{"compound": "AlInN4Sc2", "space_group": "#123", "system": "neutral indium-site vacancy (V_In), supercell size: 32 atoms", "method": "HSE", "remark": "doubtful: the run may have ended in a false, metastable or unconverged electronic or spin state", "calculated gap between filled and empty levels [eV]": 0.000}
{"compound": "coesite (silicon(IV) oxide)", "system": "hydrogen replacing oxygen (H_O) (site 2 of 5), on 1 of 16 sublattice sites", "method": "r2SCAN-L", "net spin moment of the cell [μB]": 1, "largest spin moment on one atom [μB]": 0.236}
{"compound": "Hf4IrPd", "space_group": "#124", "system": "nickel replacing palladium (Ni_Pd), on 1 of 4 sublattice sites", "method": "r²SCAN", "substitution energy [eV]": 0.54}
{"compound": "AuO2Rb5Te", "space_group": "#123", "method": "GGA-PBEsol", "mean electron mass [m_e]": 0.92}
{"compound": "Ca3GaO", "space_group": "#221", "system": "germanium replacing gallium (Ge_Ga), on 1 of 8 sublattice sites", "method": "HSE", "remark": "doubtful", "density of states within about 0.4 eV of the Fermi level [states/eV per atom]": 0.380}
{"compound": "CaGaGeRh3", "space_group": "#187", "system": "neutral gallium-on-germanium antisite (Ga_Ge), supercell size: 36 atoms", "method": "HSE", "density of states within about 0.4 eV of the Fermi level [states/eV per atom]": 0.357}
{"compound": "CdCl4Na2", "space_group": "#65", "method": "GGA-PBEsol", "bulk modulus [GPa]": 18}
{"compound": "dilithium metasilicate (Li2SiO3)", "space_group": "#36", "system": "(110)-oriented surface, 14.0 Å thick film", "method": "GGA-PBEsol", "electron affinity [eV]": 1.49}
{"compound": "As2GeTe4", "space_group": "#166", "system": "thallium replacing germanium (Tl_Ge), on 1 of 4 sublattice sites", "method": "r2SCAN+rVV10", "substitution energy [eV]": -0.07}
{"compound": "YZrP2", "space_group": "R-3m", "system": "(10-10) surface, 7.7 Å film", "method": "GGA-PBEsol", "calculated band gap [eV]": 0.00}
{"compound": "Ag4As3SbSr2", "space_group": "#21", "system": "phosphorus replacing arsenic (P_As) (8-fold site), on 1 of 9 sublattice sites", "method": "GGA-PBEsol", "substitution energy [eV]": 0.30}
{"compound": "Hf3Fe2Cu", "space_group": "P4/mmm", "system": "(110) surface, 8.7 Å film", "method": "HSE", "calculated band gap [eV]": 0.00}